Calculated properties

## Zn7Sb in P-6m2, No. 187
r2SCAN results
density ρ: 7.068 g/cm3
avg. NN distance rNN: 2.652 Å
a: 6.191 Å
c: 4.102 Å
mean distance between the zinc site and the 12 closest atoms: 2.905 Å

## Cu2CdSiSTeSe2 in Cm
HSE06 results
density ρ: 5.253 g/cm3
avg. NN distance rNN: 2.330 Å
a: 8.197 Å
unit-cell parameter b: 8.163 Å
c: 6.795 Å
lattice parameter β (conventional cell): 125.5 °

## VCr3Se3S3 in P1, No. 1
r2SCAN results
remark: not the ground state
density ρ: 4.723 g/cm3
avg. NN distance rNN: 2.441 Å
a: 6.174 Å
unit-cell parameter b: 6.189 Å
c: 6.604 Å
average distance between Se and its 4 nearest neighbours: 2.538 Å

## NbMoGe2 in P3m1
PBEsol results
density ρ: 8.646 g/cm3
avg. NN distance rNN: 2.618 Å
a: 3.092 Å
c: 15.50 Å
mean distance between the germanium site and the 6 closest atoms: 2.635 Å

## YFe2SiP in I4mm
r2SCAN results
density ρ: 6.103 g/cm3
avg. NN distance rNN: 2.368 Å
a: 3.871 Å
c: 9.428 Å
mean distance between the yttrium site and the 18 closest atoms: 3.080 Å

## Mg3Cd2Se5 in R-3m
r2SCAN results
density ρ: 5.338 g/cm3
avg. NN distance rNN: 2.767 Å
a: 3.934 Å
c: 48.22 Å
mean distance between the cadmium site and the 6 closest atoms: 2.827 Å

## TaRu2Ti in Fm-3m
r2SCAN results
density ρ: 11.83 g/cm3
avg. NN distance rNN: 2.699 Å
a: 6.232 Å
mean distance between the titanium site and the 8 closest atoms: 2.699 Å

## AlB2AsPSb in Cm
HSE06 results
density ρ: 4.403 g/cm3
avg. NN distance rNN: 2.144 Å
a: 19.22 Å
unit-cell parameter b: 3.639 Å
c: 6.307 Å
lattice parameter β (conventional cell): 109.1 °

## ordered TiAsTe0.75Se0.25 in C2, No. 5
r2SCAN results
density ρ: 6.680 g/cm3
avg. NN distance rNN: 2.677 Å
a: 6.324 Å
unit-cell parameter b: 12.72 Å
c: 6.326 Å
lattice parameter β (conventional cell): 111.4 °

## Sr6AgN in C2/m, No. 12
r2SCAN results
density ρ: 3.340 g/cm3
avg. NN distance rNN: 2.713 Å
a: 7.480 Å
unit-cell parameter b: 12.50 Å
c: 7.169 Å
lattice parameter β (conventional cell): 106.1 °

## Ag2Au3Sn in P1, No. 1
r2SCAN results
density ρ: 13.99 g/cm3
avg. NN distance rNN: 2.905 Å
a: 5.082 Å
unit-cell parameter b: 5.096 Å
c: 5.652 Å
average distance between Au and its 12 nearest neighbours: 2.958 Å

## ordered ZrS0.5Se1.5 in P-1, No. 2
r2SCAN+rVV10 results
density ρ: 4.857 g/cm3
avg. NN distance rNN: 2.621 Å
a: 6.677 Å
unit-cell parameter b: 7.521 Å
c: 7.522 Å
mean distance between the zirconium site and the 6 closest atoms: 2.660 Å

## CaMg5N4 in C2, No. 5
r2SCAN results
density ρ: 2.801 g/cm3
avg. NN distance rNN: 2.110 Å
a: 9.475 Å
unit-cell parameter b: 5.587 Å
c: 6.019 Å
lattice parameter β (conventional cell): 125.9 °

## In3Al2N4Sb in Imm2, No. 44
r2SCAN results
density ρ: 5.408 g/cm3
avg. NN distance rNN: 2.082 Å
a: 3.260 Å
unit-cell parameter b: 3.349 Å
c: 32.41 Å
mean distance between the nitrogen site and the 4 closest atoms: 2.066 Å

## Au2SbTe in P-6m2, No. 187
r2SCAN results
density ρ: 10.98 g/cm3
avg. NN distance rNN: 2.861 Å
a: 4.443 Å
mean distance between the gold site and the 8 closest atoms: 2.912 Å

## Sr2Cu2CdO2S2 in I4/mmm, No. 139
r2SCAN results
density ρ: 5.523 g/cm3
avg. NN distance rNN: 2.381 Å
a: 4.231 Å
c: 17.16 Å
mean distance between the cadmium site and the 4 closest atoms: 2.115 Å

## ordered SbSeI0.75Cl0.25 in Cm, No. 8
r2SCAN+D3(BJ) results
density ρ: 5.260 g/cm3
avg. NN distance rNN: 2.878 Å
a: 26.76 Å
unit-cell parameter b: 4.091 Å
c: 7.058 Å
lattice parameter β (conventional cell): 95.00 °

## Al5InSbAs5 in Cm
r2SCAN results
density ρ: 4.045 g/cm3
avg. NN distance rNN: 2.498 Å
a: 7.136 Å
unit-cell parameter b: 12.40 Å
c: 7.320 Å
lattice parameter β (conventional cell): 108.9 °

## AlPOSe3 in P1, No. 1
r2SCAN results
density ρ: 3.541 g/cm3
avg. NN distance rNN: 1.920 Å
a: 5.503 Å
unit-cell parameter b: 5.859 Å
c: 5.914 Å
mean distance between the oxygen site and the 2 closest atoms: 1.669 Å

## Pb3ZnSe2Te2 in R3m, No. 160
PBEsol results
density ρ: 8.091 g/cm3
avg. NN distance rNN: 2.954 Å
a: 4.291 Å
c: 42.47 Å
mean distance between the zinc site and the 6 closest atoms: 2.850 Å

## Hf6Sc2In in Immm, No. 71
r2SCAN results
density ρ: 10.51 g/cm3
avg. NN distance rNN: 3.136 Å
a: 4.369 Å
unit-cell parameter b: 9.571 Å
c: 9.637 Å
average distance between Sc and its 12 nearest neighbours: 3.168 Å

## CsAg2Cl2I in P2_1/m, No. 11
r2SCAN results
density ρ: 4.547 g/cm3
avg. NN distance rNN: 2.802 Å
a: 7.796 Å
unit-cell parameter b: 5.862 Å
c: 9.250 Å
lattice parameter β (conventional cell): 109.3 °

## RbH2I in Pmmn
r2SCAN results
density ρ: 2.752 g/cm3
avg. NN distance rNN: 2.153 Å
a: 5.087 Å
unit-cell parameter b: 5.277 Å
c: 9.637 Å
mean distance between the rubidium site and the 14 closest atoms: 3.941 Å

## zirconium tin carbide MAX phase in P6_3/mmc, No. 194
r2SCAN results
density ρ: 7.193 g/cm3
avg. NN distance rNN: 2.511 Å
a: 3.378 Å
c: 14.64 Å
mean distance between the tin site and the 12 closest atoms: 3.240 Å
lab value: density 7.16 g/cm³, a = 3.358, c = 14.57 Å (211 MAX phase)